Computed values

Task: estimate the optB88-vdW//rev-vdW-DF2 result for Ir(CH₂CH)* → Ir* + CH₂CH* on the Ir(100) surface (remark: the same calculation in rev-vdW-DF2 missed its lab check).
Answer: barrier height from the adsorbed reactant to the transition state 0.49 eV

Task: estimate the rev-vdW-DF2 result for the reaction Rh(acac)(cod)* → Rh(cyclo[CCH2CH2CHCHCH2CH2CH])(acac)* + H* on Rh(211) precovered with 5.6 CH3 per nm² (1.78 nm² cell, acac: acetylacetonate, cod: 1,5-cyclooctadiene) (remark: this method missed its lab check on clean surfaces' barriers).
Answer: barrier height from the adsorbed reactant to the transition state 0.40 eV and apparent activation energy relative to the gas-phase reactant -0.58 eV

Task: estimate the RPBE//rev-vdW-DF2 result for the reaction Al(N(CH3)2)3I* → Al(N(CH3)2)3* + I* on Al/Cu-terminated θ-CuAl2(101).
Answer: barrier height from the adsorbed reactant to the transition state 0.39 eV

Q: What does rev-vdW-DF2 give for the reaction Ru(cymene)(chd)* → Ru(cyclo[CH2CHCHCHCHCH])(cymene)* + H* on Ru(10-15) precovered with 5.9 NH per nm² (1.69 nm² cell, chd: 1,3-cyclohexadiene, cymene: p-cymene) (remark: this method missed its lab check on clean surfaces' barriers; the layer rearranges into a higher form than its reference, and a lower one may exist; an adsorbate's ring lies on the surface, and has nearly left its metal; an adsorbed state may be short-lived; the search may have missed a lower arrangement of the layer)?
A: The barrier height from the adsorbed reactant to the transition state is 0.26 eV.

Q: What does rev-vdW-DF2 give for the reaction MoH2Cp2* → MoHCp2* + H* on Mo/Si-terminated tetragonal MoSi2(110) (remark: this method missed its lab check)?
A: The barrier height from the adsorbed reactant to the transition state is 0.34 eV and the apparent activation energy relative to the gas-phase reactant is -2.48 eV.

Task: estimate the r2SCAN+rVV10//rev-vdW-DF2 result for WOF₄* dissociation into WF₄* and O* on the Si-terminated (112) surface of tetragonal WSi₂ with 6.4 preadsorbed Cl atoms per nm² (simulation cell of 1.24 nm² in the surface plane) (remark: the same calculation in rev-vdW-DF2 missed its lab check on clean surfaces' barriers; the surface itself rearranges; the layer has a lower arrangement that the search missed; the saddle has no imaginary mode on a rigid slab; may include a further rebuilding of the surface).
Answer: barrier height from the adsorbed reactant to the transition state 1.81 eV

Q: What does RPBE//rev-vdW-DF2 give for the reaction Ru(Me-amd)2(CO)2* → Ru(CH3NC(CH3)NCH2)(Me-amd)(CO)2* + H* on Al-terminated RuAl(100) precovered with 22.3 Ru per nm² (1.61 nm² cell, Me-amd: N,N'-dimethylacetamidinate) (remark: an adsorbed state may be short-lived; the search may have missed a lower arrangement of the layer)?
A: The barrier height from the adsorbed reactant to the transition state is 0.28 eV.

Task: estimate the rev-vdW-DF2 result for the reaction cyclo[CH2CH2CHCHCH]* → CpH* + H* on Al-terminated D023-ZrAl3(110) (remark: this method missed its lab check).
Answer: barrier height from the adsorbed reactant to the transition state 1.15 eV

Q: What does RPBE//rev-vdW-DF2 give for *Co(CO)₃(NO) decomposition to *Co(CO)₃ + *NO over the Si-terminated (111) facet of CoSi₂ already covered by 5.4 I adatoms per nm² (simulation cell of 1.12 nm² in the surface plane) (remark: only an estimate, as no saddle converged; the reactant is unbound in this method, so this means little)?
A: The barrier height from the adsorbed reactant to the transition state is 2.38 eV.

Q: What does rev-vdW-DF2 give for the reaction Hf(CH3)(NH3)Cp2* → Hf(CH3)Cp2* + NH3* on Hf/N-terminated HfN(100) (remark: this method missed its lab check)?
A: The barrier height from the adsorbed reactant to the transition state is 0.44 eV.

Task: estimate the optB88-vdW//rev-vdW-DF2 result for the reaction Mo(NH3)Cp2* → Mo(NH2)Cp2* + H* on Mo/N-terminated β-Mo2N(001) (remark: the same calculation in rev-vdW-DF2 missed its lab check; an adsorbate's ring lies on the surface, and has nearly left its metal).
Answer: barrier height from the adsorbed reactant to the transition state 0.78 eV

Q: What does RPBE//rev-vdW-DF2 give for the elementary step MoBr₄* → MoBr₃* + Br* on H-covered Mo(110) with 10.7 preadsorbed H atoms per nm² (simulation cell of 1.12 nm² in the surface plane) (remark: it may split as it lands)?
A: The barrier height from the adsorbed reactant to the transition state is 0.56 eV.